Computed values

Within DFT (r2SCAN), substitutional cadmium on the copper site (Cd_Cu) in triclinic Ag2CuAsO4 (P1) (20% Cd) is found to have a lattice constant a of 5.033 Å, a lattice constant b of 5.087 Å, a lattice constant c of 5.351 Å, a mean distance from the doped site to its 2 nearest neighbours of 2.184 Å and a change in volume per atom of 2.732 %.
Experiment gives PbO2 (tetragonal, P42/mnm) a density of 9375 kg/m³, or 9.375 g/cm³ (293 K). Within DFT (r2SCAN), orthorhombic PbO2 (lead(IV) oxide) (Pnma) is found to have a lattice constant a of 8.085 Å, a lattice constant b of 3.513 Å, a lattice constant c of 5.633 Å, a density of 9.932 g/cm³, a mean distance to the nearest neighbour of 2.211 Å and a shortest distance between two atoms of 2.200 Å.
cubic Mg-Ti-Ir-Rh compound MgTiIrRh (F-43m) was studied in DFT (r2SCAN), where its lattice constant a equals 6.149 Å.
Within hybrid DFT (HSE06), Mg2AgF5 (Cmcm) is found to have a lattice constant a of 3.896 Å, a lattice constant b of 10.31 Å, a lattice constant c of 10.10 Å, a density of 4.114 g/cm³, a mean distance to the nearest neighbour of 2.040 Å and a mean distance from Mg to its 6 nearest neighbours of 2.011 Å.